Calculated properties

[PBEsol (partly with r²SCAN force constants) + T-matrix and Boltzmann transport] zinc indium gallium oxide (ZnInGaO4) in R3m, no. 160, oxygen monovacancy (V_O), ordered model, (3 Ga + 1 Zn)-coordinated O site, charge +2, no free-carrier scattering, 1e20 defects/cm³ (remark: the same calculation in r2SCAN missed its lab check on dopants that give free carriers; the defect's scattering is probably a little low; the change in the bonds probably reaches beyond the atoms calculated; the real, disordered material conducts heat much less well; a lower structure may have been missed; this charge state may not be the stable one): avg. phonon-defect relaxation rate 1/τ_def (f = 1.5 THz) = 2.5 ns⁻¹
[HSE06 (partly with r²SCAN force constants) + T-matrix and Boltzmann transport] β-Ga2O3 in C2/m, interstitial As, charge +5, no free-carrier scattering, 1e20 defects/cm³ (remark: the same calculation in r2SCAN missed its lab check on dopants that give free carriers; the defect's scattering is probably a little low; the longest shear waves are probably too slow): avg. phonon-defect relaxation rate 1/τ_def (f = 1 THz) = 5.9 ns⁻¹